Simulation summary

crystal, space group, system, theory, remark, result
RuCoSi2Sb2, R3m, -, SevenNet-l3i5 (machine-learned potential), -, lowest Γ-point phonon frequency excluding acoustic modes (imaginary reported as negative) 75.69 1/cm
PtCoW2P2, Pmn21, -, MACE-MPA-0 (machine-learned potential), -, lowest Γ-point phonon frequency excluding acoustic modes (imaginary reported as negative) 36.13 1/cm
In3Ag2, P-3m1, -, PET-OMat-S (machine-learned potential), -, lowest Γ-point phonon frequency excluding acoustic modes (imaginary reported as negative) 48.82 1/cm
TaNb3O8, Cmmm, -, MACE-MPA-0 (machine-learned potential), -, lowest Γ-point phonon frequency excluding acoustic modes (imaginary reported as negative) 42.06 1/cm
ZnRu2Ge, P4/mmm, -, SevenNet-l3i5 (machine-learned potential), -, lowest Γ-point phonon frequency excluding acoustic modes (imaginary reported as negative) 80.17 1/cm
Zn3Mg2S3Se2, R3m, -, PBEsol, -, lowest Γ-point phonon frequency excluding acoustic modes (imaginary reported as negative) 34.25 1/cm
CrTiN2, P4/mmm, -, PBEsol, -, lowest Γ-point phonon frequency excluding acoustic modes (imaginary reported as negative) 148.9 1/cm
SnGeSSe, R3m, -, PET-MAD-S 1.6 (machine-learned potential), doubtful: it relaxed to a cell whose proportions differ from the given one's by over 8%, lowest Γ-point phonon frequency excluding acoustic modes (imaginary reported as negative) 58.03 1/cm
Al6Cu2Ru, P-3m1, -, PBE, -, lowest Γ-point phonon frequency excluding acoustic modes (imaginary reported as negative) 84.65 1/cm
Ga3In2As5, C2, -, PBEsol, -, lowest Γ-point phonon frequency excluding acoustic modes (imaginary reported as negative) 67.56 1/cm
Al4GaP5, I-4, -, SevenNet-0 (machine-learned potential), -, lowest Γ-point phonon frequency excluding acoustic modes (imaginary reported as negative) 121.2 1/cm
Pd2CoTi3Ge3, Amm2, -, PBE, -, lowest Γ-point phonon frequency excluding acoustic modes (imaginary reported as negative) 53.46 1/cm
Al3CuPt, P3m1, -, EAM (force field), doubtful: it relaxed to a cell whose proportions differ from the given one's by over 8%, lowest Γ-point phonon frequency excluding acoustic modes (imaginary reported as negative) 61.62 1/cm
SnCdSb2, R3m, -, PBE, -, lowest Γ-point phonon frequency excluding acoustic modes (imaginary reported as negative) 31.47 1/cm
VTa2C3, Immm, -, SevenNet-0 (machine-learned potential), -, lowest Γ-point phonon frequency excluding acoustic modes (imaginary reported as negative) 85.15 1/cm
SnSiO4, Pc, -, PBEsol, -, lowest Γ-point phonon frequency excluding acoustic modes (imaginary reported as negative) 71.96 1/cm; one-third of the trace of the high-frequency dielectric tensor 2.689; directionally averaged long-wavelength refractive index 1.640
TiNiSi, P4/nmm, -, MACE-MPA-0 (machine-learned potential), -, lowest Γ-point phonon frequency excluding acoustic modes (imaginary reported as negative) 156.0 1/cm
ZnGeBr6, R3, -, PET-MAD-S 1.6+D3(BJ) (machine-learned potential), -, lowest Γ-point phonon frequency excluding acoustic modes (imaginary reported as negative) 63.48 1/cm
Ga4AlAs5, I-4, -, PBEsol, -, lowest Γ-point phonon frequency excluding acoustic modes (imaginary reported as negative) 85.56 1/cm
carbon (C), R-3m, "free-standing 2D crystal, 2 layers thick", r2SCAN+rVV10, -, lowest Γ-point phonon frequency excluding acoustic modes (imaginary reported as negative) -29.85 1/cm
ZrTiSi2, P21/m, -, PET-MAD-S 1.6 (machine-learned potential), -, lowest Γ-point phonon frequency excluding acoustic modes (imaginary reported as negative) 155.2 1/cm
Cs5ClBr4, I4/m, -, PET-OMAD-S (machine-learned potential), -, lowest Γ-point phonon frequency excluding acoustic modes (imaginary reported as negative) 32.46 1/cm
NbW2CrP2, P4mm, -, PET-OMat-S (machine-learned potential), -, lowest Γ-point phonon frequency excluding acoustic modes (imaginary reported as negative) 100.8 1/cm
Cu2SrN2, P2/m, -, PBEsol, -, lowest Γ-point phonon frequency excluding acoustic modes (imaginary reported as negative) 75.21 1/cm